Computed values

Mo (molybdenum) [Im-3m, cubic], free-standing 1.69 nm diameter [100] nanowire, 45-atom repeat unit, axial transport at 300 K
functional: DFT (r2SCAN)
remark: not checked against measurements
G_ball: 30.9 G₀
ballistic Landauer conductance per cross-sectional area G/A: 1.07 ×10¹⁵ S/m²
per-area ballistic conductance ratio (G/A)/(G/A)_bulk: 0.867
σ/σ_bulk (same constant τ): 0.487

NiAl (nickel monoaluminide) [Pm-3m, cubic], free-standing 0.56 nm diameter [100] nanowire, 6 atoms per unit cell, composition Al3Ni3, T = 300 K, transport along the wire axis
functional: PBEsol on rescaled r²SCAN geometries
remark: not checked against measurements; functionals differ widely on its moments; its moments gain little, and may vanish with more k-points
G_ball: 4.94 G₀
ballistic Landauer conductance per cross-sectional area G/A: 1.56 ×10¹⁵ S/m²
per-area ballistic conductance ratio (G/A)/(G/A)_bulk: 1.57
σ/σ_bulk (same constant τ): 0.936

AlMo3 [Pm-3n, cubic], free-standing 0.79 nm diameter [100] nanowire, 16 atoms per unit cell, composition Al4Mo12, T = 300 K, transport along the wire axis
functional: PBEsol on rescaled r²SCAN geometries
remark: not checked against measurements
ballistic conductance for a Fermi level shift of -0.2 eV: 5.27 G₀
ballistic conductance for a Fermi level shift of -0.1 eV: 6.41 G₀
ballistic conductance for a Fermi level shift of +0.1 eV: 7.06 G₀
ballistic conductance for a Fermi level shift of +0.2 eV: 6.60 G₀

RhAl (rhodium aluminide) [Pm-3m, cubic], free-standing 1.84 nm diameter [100] nanowire, 60 atoms per unit cell, composition Al30Rh30, T = 300 K, transport along the wire axis
functional: PBEsol on rescaled r²SCAN geometries
remark: not checked against measurements
ballistic conductance for a Fermi level shift of -0.2 eV: 19.9 G₀
ballistic conductance for a Fermi level shift of -0.1 eV: 17.3 G₀
ballistic conductance for a Fermi level shift of +0.1 eV: 17.5 G₀
ballistic conductance for a Fermi level shift of +0.2 eV: 18.9 G₀